When the Mo vacancy adjacent to Re on the Mo site in 2H-MoS2 (space group P63/mmc) (2H polytype, at the measured lattice, charge -1, atom: S with 1 S at 2.04 Å, 1 Re at 2.39 Å and 1 Mo at 2.41 Å, 1.7 Å from the defect) is calculated with r2SCAN ΔSCF (remark: such values missed their lab check, which had only other elements), the ΔBE(S 2p) vs. defect-free bulk is 1.07 eV, the S 2p BE shift due to initial-state effects, relative to the perfect lattice is 1.06 eV and the final-state contribution to the S 2p core-level shift relative to the perfect crystal is 0.01 eV.

When a substitutional S impurity adjacent to a substitutional B impurity in diamond (C) (charge +1, atom: S with 3 C at 1.70 Å and 1 B at 1.72 Å, part of the defect) is calculated with PBEsol ΔSCF on r2SCAN geometries (remark: such values missed their lab check, which had only other elements; one k-point can split like atoms by about 0.3 eV), the S 2p binding energy minus that of sulfur substituting for carbon in charge state +2 is -1.78 eV.

When Cl on the S site adjacent to Ag on the Zn site in zinc-blende SZn (space group F-43m) (charge 0, atom: S with 3 Zn at 2.28 to 2.30 Å and 1 Ag at 2.44 Å, 2.4 Å from the defect) is calculated with r2SCAN ΔSCF (remark: such values missed their lab check, which had only other elements), the ΔBE(S 2p) vs. defect-free bulk is -0.42 eV, the S 2p BE shift due to initial-state effects, relative to the perfect lattice is -0.42 eV and the final-state contribution to the S 2p core-level shift relative to the perfect crystal is 0.00 eV.